First-principles data

compound & system & theory & remark & net adsorbate charge (Bader partitioning of the electron density) [e] & change in work function due to adsorption [eV] & harmonic ν$_{max}$ of the adsorbate [cm⁻¹] \\
\hline
HCHO adsorbed on Mo(110) precovered with 2.9 (CH3)3CN per nm² & 1.75 nm² cell & rev-vdW-DF2 & - & -1.03 & -0.02 & 2959 \\
SiH3CH3 adsorbed on Si-terminated NiSi2(111) precovered with 9.5 Cl per nm² & 1.15 nm² cell & rev-vdW-DF2 & the surface itself rearranges & 0.00 & 0.06 & 3025 \\